Computed values

Within PBEsol at r²SCAN's lattice, a pair made of P incorporated on the N sublattice and Mn incorporated on the Ga sublattice in wurtzite GaN (Cs configuration, almost trigonal C3v, q = +1) is found to have a P–Mn bond length at the defect of 2.160 Å.